DFT results

| Compound | System | Method | Remark | Result |
|---|---|---|---|---|
| low-density a-InGaZnO₄ (ρ = 5.24 g/cm³) | O atom (bonded to 1 In, 1 Ga and 1 Zn; 3.42 Å from the defect) at an O vacancy with one H 2.6 Å away (charge -1; as H on metal; the missing O was bonded to 2 In and 2 Zn; the metals nearest to the vacant site are In at 1.6 Å, In at 2.0 Å, Zn at 2.2 Å, Zn at 2.3 Å and Ga at 3.4 Å) | LAK on r²SCAN geometries | such values missed their lab check; a learned potential made the glass; metals trap two of the electrons, and in HSE06 such forms are almost never as stable as charge +1 | quadrupole coupling C_Q of ¹⁷O -3.36 MHz |
| theta-alumina | defect pair of F at the O position and Mg at the Al position (F_O–Mg_Al), ground-state structure at each charge state q | hybrid DFT (HSE06) | a charge isn't stable at this strain; not checked against measurements | change in formation energy at +2% biaxial strain in the (001) plane (charge -2, Fermi level at the valence band top) -279 meV |
| wurtzite AlN with Ca on 25% of the cation sites and Ge on 25% of the cation sites | stress-free, one quasi-random Al24Ca12Ge12N48 cell | r²SCAN+rVV10 | - | mean Bader charge of Ca 1.45 e |
| α-gallium nitride | defect pair of Cd at the Ga position and Ge at the Ga position (Cd_Ga–Ge_Ga), charge +1, spin 1/2, about C1 symmetry, nucleus: Ga with 4 N at 1.93 to 1.95 Å, 1.95 Å from the atom with the most spin, the lower in isotropic coupling's size of 2 such | r²SCAN on HSE06 geometries | - | quadrupole coupling eQVzz/h of ⁶⁹Ga 11.8 MHz; net spin on the atom (in its Voronoi cell) -0.005 electrons |